DFT results

[r²SCAN] Ni₃FeSe₄ (space group P4̄3m, #215): formation energy = -0.33 eV per atom